Bi₃FeO₇ [P2₁] (evaluated at temperature T = 300 K) was studied in r2SCAN+U, where its cutoff frequency for 50% of the phonon heat transport equals 35 cm-1 and its cutoff frequency for 90% of the phonon heat transport equals 142 cm-1.